Calculated properties

Task: estimate the r²SCAN+rVV10 result for the etch step Cl2(g) → Cl (on the site's neighbour Si) + Cl (on the site's own Si), with the surface's Si-Si (the named bond) parted (the first reaction of Cl2 near the Si-Si dimer bond of (*O)(*Si)(*SiCl)SiCl; O inserted in one of its back bonds) on Si(100)-(2×1), with one Cl on each dimer atom (1.18 nm² cell).
Answer: change in outward dipole moment per cell from the initial surface to the transition state -0.11 e Å, TS Hirshfeld charge (reacting Si atom) 0.26 e and change in outward dipole moment per cell from the initial surface to the adsorbed products 0.03 e Å

Task: estimate the r²SCAN+rVV10 result for the etch step (*O)SiF3 + MeOH(g) → *OH + SiF3(OCH3)(g) (MeOH breaking the last Si-O back bond; once the site has reacted with 2 HF) on a-SiO2 (4.1 OH/nm²) (at the Si that starts bonded to F at 1.56, F at 1.57, F at 1.57 and O at 1.60 Å, whose 1.60 Å bond breaks, 1.45 nm² cell) (remark: one patch of a glass that a learned potential made; one site of one small amorphous model; the surface is metastable, as it has a lower form).
Answer: outward dipole difference per cell, μ_final − μ_initial, between the surfaces after and before the step, with any gaseous product desorbed 0.17 e Å